Calculated properties

| formula | case | method | remark | oxygen-17 quadrupolar coupling C_Q [MHz] |
|---|---|---|---|---|
| amorphous indium zinc oxide with an atomic In:Zn ratio of 1:1 | O atom (bonded to 2 In and 1 Zn at 1.98 to 2.16 Å), quenched, defect-free, sample ID 2 | r2SCAN with semicore states | such values missed their lab check; a learned potential made the glass | 3.81 |